Computed values

Crystal	Symmetry	System	Functional	Remark	ΔE_f [eV]
trigonal Ge₃Si₂C	P3m1	C_Ge⁰ (next to 3 Ge and 1 Si), pure-element reservoirs, 24-atom supercell	LDA	doubtful: it includes the strain energy of another functional's geometry	1.03
tetragonal RhCo₅Pt₂	I4/mmm	Rh_Co⁰ (next to 6 Co, 4 Pt and 2 Rh), pure-element reservoirs, 32-atom supercell	r2SCAN	-	0.30
tetragonal MoCo₃Si₅	I4̄m2	Coᵢ⁰, pure-element reservoirs, 36-atom supercell	optB88-vdW	doubtful: it includes the strain energy of another functional's geometry	-0.02
In3Al2N3As2	Cm	neutral Li interstitial, 30-atom cell, from the pure elements	PET-OMat-S (machine-learned potential)	-	-0.36
Cu3Si2	R-3m	neutral Si vacancy, 35-atom cell, Si-rich	vdW-DF3-opt2	doubtful: it includes the strain energy of another functional's geometry	-0.01
trigonal Y₃PdNiCuAl₃	P3	Y_Al⁰, pure-element reservoirs, 27-atom supercell	PET-OMat-S (machine-learned potential)	-	1.28
trigonal CaCuAs	P31m	V_As⁰ (next to 6 Ca and 3 Cu), pure-element reservoirs, 27-atom supercell	vdW-DF-C09	doubtful: it includes the strain energy of another functional's geometry	3.92
W3RhB3	Cmcm	neutral W vacancy (15-fold site), 42-atom cell, from the pure elements	r2SCAN+SOC	doubtful: it includes the strain energy of another functional's geometry	2.51
tetragonal LaMnRhGe₂	I4̄m2	Mn_Rh⁰, pure-element reservoirs, 30-atom supercell	r2SCAN	doubtful: it includes the strain energy of another functional's geometry	1.57
SrMgRh4	F-43m	neutral Sr vacancy, 24-atom cell, from the pure elements	r2SCAN	-	2.56
VMo8	I4/mmm	neutral Mo vacancy (next to 6 Mo and 2 V), 27-atom cell, Mo-rich	PET-OMAD-S (machine-learned potential)	-	3.34
rhombohedral Mg₂Cr₃GaS₈	R3̄m	Mg_Cr⁰, pure-element reservoirs, 28-atom supercell	r2SCAN+rVV10	not the ground state; doubtful: it includes the strain energy of another functional's geometry	0.56